DFT results

compound & space group & system & functional & remark & ω$_{max}$(Γ) [1/cm] \\
\hline
SnBr$_2$I$_2$ & C2/c, #15 & at 4.5 GPa & SevenNet-0+D3(BJ) (machine-learned potential) & without LO-TO splitting & 260 \\
ZnCdMg$_2$Te$_4$ & P$\bar{4}$m2, #115 & at 1.5 GPa & r2SCAN & without LO-TO splitting & 301 \\
ZrGa2 & Cmcm & - & PET-OMAD-S (machine-learned potential) & without LO-TO splitting & 247 \\
ScZn2Ga & P4/mmm & - & PET-OMat-S (machine-learned potential) & without LO-TO splitting & 244 \\
ZnLuNi & P$\bar{6}$2m, #189 & - & PBEsol & without LO-TO splitting & 227 \\
PdBe$_2$O$_4$ & Cmmm, #65 & - & LDA & without LO-TO splitting & 749 \\
Lu2PbI2 & R-3m & -2.25% biaxial strain in the (0001) plane & r2SCAN+D3(BJ) & without LO-TO splitting & 149 \\
HInSe$_2$ & R3m, #160 & - & PBEsol+D3(BJ) & doubtful; without LO-TO splitting & 613 \\
GaHg$_2$CuTe$_4$ & Cm, #8 & on the lattice of CuHg2InTe4 & r2SCAN & without LO-TO splitting & 182 \\
PbCdGeO$_4$ & Pmc2$_1$, #26 & +0.8% biaxial strain in the (100) plane & MACE-MPA-0 (machine-learned potential) & without LO-TO splitting & 460 \\
GaSrBa & F$\bar{4}$3m, #216 & - & HISS & without LO-TO splitting & 102 \\
YInTe2 & R-3m & - & SevenNet-l3i5 (machine-learned potential) & without LO-TO splitting & 139 \\
LiBSe$_2$ & I$\bar{4}$2d, #122 & - & BLYP & without LO-TO splitting & 550 \\
GaIn$_4$P$_4$Sb & Imm2, #44 & at 4.5 GPa & PBEsol & without LO-TO splitting & 348 \\
Al$_3$GaP$_3$Sb & Cm, #8 & at 4 GPa & r2SCAN & without LO-TO splitting & 452 \\
Sc$_2$Se$_2$Te & Immm, #71 & - & PET-OMat-S (machine-learned potential) & without LO-TO splitting & 244 \\
V$_4$Zr$_3$HfGe$_4$ & I4mm, #107 & - & r2SCAN & without LO-TO splitting & 317 \\
RhCsTe$_2$ & R$\bar{3}$m, #166 & - & PBEsol & without LO-TO splitting & 196 \\
In$_4$AlGaN$_6$ & Pm & +2% uniaxial strain along [100] & r2SCAN & without LO-TO splitting & 679 \\
Ni3Co2Cu & P-3m1 & - & PET-OMat-S (machine-learned potential) & without LO-TO splitting & 261 \\
CTi$_2$ & P$\bar{3}$m1, #164 & - & PBEsol & without LO-TO splitting & 639 \\
ZnCuPd$_2$ & C2/m, #12 & - & HSE06 & without LO-TO splitting & 234 \\
Al$_2$ZnAuY & I4mm, #107 & - & MACE-MPA-0 (machine-learned potential) & without LO-TO splitting & 274 \\
Mo$_2$Ti$_3$ & R$\bar{3}$m, #166 & +2% biaxial strain in the (0001) plane, other dimensions held & MACE-MPA-0 (machine-learned potential) & without LO-TO splitting & 212 \\